Calculated properties

When thallium indium sulfide (TlInS2) (#140) is calculated with LDA (remark: doubtful: it includes the strain energy of another functional's geometry), the energy relative to the R-3m structure is 38.58 meV/atom.